{"formula": "CdZnSeTe", "sg": "R3m", "case": "(11-20) surface, 10.9 Å film", "xc": "DFT (PBE)", "E_vac − E_CBM [eV]": 4.1}
{"formula": "Cu3Sn", "sg": "P63/mmc", "case": "(0001) surface, 8.6 Å film", "xc": "LDA (VWN)", "remark": "doubtful: it includes the strain energy of another functional's geometry", "γ_surf [J/m^2]": 1.4}
{"formula": "3R-molybdenum(IV) sulfide", "case": "2D slab, 2L", "xc": "revPBE", "theoretical bandgap [eV]": 1.2}
{"formula": "monoclinic hafnium dioxide", "case": "(001) surface, 5.2 Å thick", "xc": "DFT (PBEsol)", "E_vac − E_CBM [eV]": 2.9, "observed": "HfO2 (phase not stated): electron affinity 2.7 eV"}
{"formula": "Ta2ZrN3", "sg": "P-62m", "case": "(10-10) surface, 9.2 Å film", "xc": "optB88-vdW", "DOS within ~0.2 eV of E_F [states/eV per atom]": 0.376}
{"formula": "tetragonal intermetallic FeCo2Ni", "sg": "#123", "xc": "DFT (PBE)", "unit-cell edge length a [Å]": 3.526, "c-axis lattice parameter [Å]": 3.563}
{"formula": "orthorhombic Be2ZnCdSe3Te", "sg": "#25", "xc": "PBE+D3(BJ)", "m_e* [m₀]": 0.14}
{"formula": "TiNbCN", "sg": "P4/mmm", "case": "(110) surface, 4.4 Å film", "xc": "WC", "workfunction [eV]": 3.0}